DFT results

Q: What does r²SCAN give for P substituting for Al at the Σ3 (112)[1-10] symmetric tilt grain boundary in CsCl-type RhAl (one solute atom per 0.87 nm²) (remark: not checked against measurements)?
A: The segregation energy from a substitutional site in bulk RhAl (negative if bound) (most stable site) is -0.95 eV.